Task: estimate the HSE06+D3(BJ) result for a 2D form of Hf<sub>2</sub>Ti<sub>2</sub>VSe<sub>10</sub> [C2/m] (1-layer slab) (remark: doubtful: this k-mesh is coarse for a metal).
Answer: electron work function 6.10 eV